InAl₂B₃N₆ (Cm), Bᵢ⁰ center, supercell of 36 atoms | SCAN | calculated widest band gap in the vicinity of the Fermi level 0.909 eV | calculated E_gap (HOMO-LUMO) 0.000 eV
MgZnO₂ (Pmc2₁), Vac_O⁰ center (site 2 of 2), supercell of 32 atoms | DFT-LDA | calculated widest band gap in the vicinity of the Fermi level 2.240 eV | calculated E_gap (HOMO-LUMO) 2.240 eV [lab value: Mg0.5Zn0.5O (alloy): band gap 4.5 eV (film)]
Bi2Sb2Se3Te3 (C2/m), neutral Se interstitial, 30-atom cell | optB88-vdW | calculated widest band gap in the vicinity of the Fermi level 0.321 eV | calculated E_gap (HOMO-LUMO) 0.321 eV
Bi4Sb2SeTe8, Ge substituting for Sb in a sheet, 1 in 4 | DFT-LDA | calculated widest band gap in the vicinity of the Fermi level 0.655 eV | calculated E_gap (HOMO-LUMO) 0.000 eV
Sr3Al3Ge2SbO14 (P321) | RS-DDH | calculated widest band gap in the vicinity of the Fermi level 6.938 eV | calculated E_gap (HOMO-LUMO) 6.938 eV
GeCu₂O₄ (Fddd), W_Ge center, 1/4 substitution | BEEF-vdW (remark: doubtful) | calculated widest band gap in the vicinity of the Fermi level 0.735 eV
gold(I) iodide (C2/m) | HSE06+D3(BJ) | calculated widest band gap in the vicinity of the Fermi level 2.006 eV | calculated E_gap (HOMO-LUMO) 2.006 eV
InCrBF₆ (P1), O_F center (site 4 of 6), 4.17% O doping | HSE06 hybrid DFT | calculated widest band gap in the vicinity of the Fermi level 1.573 eV | calculated E_gap (HOMO-LUMO) 1.100 eV | M_tot per cell 15 μ_B | highest spin moment of any atom 3.687 μ_B
NaP₂SbS₆ (P2₁), Ge_P center (site 1 of 2), 1/8 substitution | HSE06 hybrid DFT | calculated widest band gap in the vicinity of the Fermi level 2.062 eV | calculated E_gap (HOMO-LUMO) 0.858 eV | M_tot per cell 1 μ_B | highest spin moment of any atom 0.138 μ_B
VPO4F (C2/c), neutral V vacancy, 28-atom cell | HISS (remark: doubtful) | calculated widest band gap in the vicinity of the Fermi level 1.211 eV
KNaWO₂F₄ (P4/nmm) | HSE06 hybrid DFT | calculated widest band gap in the vicinity of the Fermi level 4.087 eV | calculated E_gap (HOMO-LUMO) 4.087 eV
magnesium tetraboride (Pnma) | r²SCANh | calculated widest band gap in the vicinity of the Fermi level 0.794 eV | calculated E_gap (HOMO-LUMO) 0.794 eV
potassium niobate (Amm2), Cl_O center (5-fold site), 1/24 substitution | AM05 | calculated widest band gap in the vicinity of the Fermi level 1.578 eV | calculated E_gap (HOMO-LUMO) 0.000 eV
Y₂C₃N₆ (P1̄), Rh_Y center, 1/6 substitution | DD-PBE0 | calculated widest band gap in the vicinity of the Fermi level 2.414 eV | calculated E_gap (HOMO-LUMO) 2.414 eV
RaMnTeO₆ (P312), Raᵢ⁰ center, supercell of 27 atoms | HSE06 hybrid DFT | calculated widest band gap in the vicinity of the Fermi level 2.222 eV | calculated E_gap (HOMO-LUMO) 0.298 eV | M_tot per cell 7 μ_B | highest spin moment of any atom 2.507 μ_B
Ga₃Al₂As₃Sb₂ (Imm2), Asᵢ⁰ center, supercell of 30 atoms | HSE06 hybrid DFT (remark: doubtful) | calculated widest band gap in the vicinity of the Fermi level 0.365 eV | M_tot per cell 1 μ_B